PdBi (No. 194) by r²SCAN => central 80% width of the occupied Pd d PDOS 2.92 eV
half-Heusler MgPdSb (No. 216) by r2SCAN+rVV10 => central 80% width of the occupied Pd d PDOS 2.79 eV
Th4Pd5Bi (No. 71) by PBE => central 80% width of the occupied Pd d PDOS 2.13 eV
Ac3Pd4Bi (No. 47) by r²SCAN => central 80% width of the occupied Pd d PDOS 2.35 eV